| formula | symmetry | functional | remark | formation energy referenced to the Fm3̄m phases of TiFe₂Sn and HfFe₂Sn [meV/atom] |
|---|---|---|---|---|
| Hf₂TiFe₆Sn₃ | Immm, no. 71 | HISS | - | 9.996 |
| HfTi2Fe6Sn3 | Immm | SCAN | doubtful: it includes the strain energy of another functional's geometry | 6.280 |